When an O atom (neighbours Ga at 1.86 Å (which has 4 O), Ga at 1.98 Å (6 O), In at 2.19 Å (6 O); 2.5 Å from the defect) at interstitial H (charge -1; as H on metal; nearest metals In at 1.8 Å, Zn at 2.5 Å, Ga at 2.9 Å, In at 3.1 Å and Ga at 3.1 Å) in a-InGaZnO₄ (cooling rate 3 K/ps) is calculated with r²SCAN (remark: such values missed their lab check; a learned potential made the glass; usually not the lowest form at this charge; includes a lasting rearrangement of the glass), the ¹⁷O QCC (C_Q) is 5.33 MHz and the quadrupolar asymmetry parameter η_Q is 0.40.

When an O atom (bonded to 1 In and 2 Ga; 2.99 Å from the defect) at interstitial H (charge -1; as a hydroxyl; nearest metals Ga at 2.5 Å, Zn at 2.7 Å, In at 2.7 Å, Ga at 3.0 Å and In at 3.0 Å) in amorphous indium gallium zinc oxide with an atomic ratio of In:Ga:Zn = 1:4:1 is calculated with LAK on r2SCAN geometries (remark: such values missed their lab check; a learned potential made the glass; it may ionize in a larger cell; metals trap two of the electrons, and in HSE06 such forms are almost never as stable as charge +1; includes a lasting rearrangement of the glass), the ¹⁷O QCC (C_Q) is 4.06 MHz.

We ran LAK on r2SCAN geometries on an O atom (bonded to 1 In, 1 Ga and 2 Zn; 3.01 Å from the defect) at an O vacancy holding one H (charge -1; as H on metal; the missing O was bonded to 4 Zn; nearest metals Zn at 1.8 Å, Zn at 1.9 Å, Zn at 2.1 Å, Zn at 2.1 Å and Ga at 3.5 Å) in amorphous In-Ga-Zn oxide (In:Ga:Zn = 5:1:6) (remark: such values missed their lab check; a learned potential made the glass; it may ionize in a larger cell; metals trap two of the electrons, and in HSE06 such forms are almost never as stable as charge +1) and found that its ¹⁷O QCC (C_Q) is 1.74 MHz.

When an O atom (bonded to 2 Ga and 1 Zn; 3.46 Å from the defect) at an O vacancy (charge +2; the missing O was bonded to 2 Ga and 1 Zn; nearest metals Ga at 1.9 Å, Zn at 2.2 Å, Zn at 3.3 Å, Zn at 3.5 Å and Zn at 3.5 Å) in a-GaZnO (Ga:Zn = 1:5) is calculated with HSE06 on r2SCAN geometries (remark: such values missed their lab check; a learned potential made the glass; includes a lasting rearrangement of the glass), the ¹⁷O QCC (C_Q) is 5.60 MHz.

We ran HSE06 on r2SCAN geometries on an O atom (bonded to 3 In and 1 Zn; 3.37 Å from the defect) at an O vacancy holding two H (charge +2; as one H on metal and a hydroxyl; the missing O was bonded to 3 In; nearest metals In at 2.0 Å, In at 2.1 Å, In at 2.3 Å, Zn at 3.4 Å and In at 3.6 Å) in a-InZnO (In:Zn = 5:1) (remark: such values missed their lab check; a learned potential made the glass) and found that its ¹⁷O QCC (C_Q) is 2.21 MHz.

We ran LAK on r2SCAN geometries on an O atom (bonded to 2 Ga and 1 Zn; 3.34 Å from the defect) at interstitial H (charge -1; as H on metal; nearest metals In at 1.7 Å, Ga at 2.5 Å, Ga at 3.1 Å, Ga at 3.1 Å and In at 3.2 Å) in amorphous indium gallium zinc oxide with an atomic ratio of In:Ga:Zn = 1:2:1 (remark: such values missed their lab check; a learned potential made the glass; usually not the lowest form at this charge) and found that its ¹⁷O QCC (C_Q) is 5.38 MHz.

We ran HSE06 on r2SCAN geometries on an O atom (bonded to 3 Ga at 1.78 to 1.96 Å) in Ga₂O₃ (amorphous) (no defects, quench #5) (remark: such values missed their lab check; a learned potential made the glass) and found that its ¹⁷O QCC (C_Q) is 5.02 MHz.

When an O atom (bonded to 1 In and 2 Ga at 1.82 to 2.32 Å) in amorphous indium gallium zinc oxide with an atomic ratio of In:Ga:Zn = 2:3:1 (no defects, quench #5) is calculated with r²SCAN (remark: such values missed their lab check; a learned potential made the glass), the ¹⁷O QCC (C_Q) is 5.63 MHz and the quadrupolar asymmetry parameter η_Q is 0.56.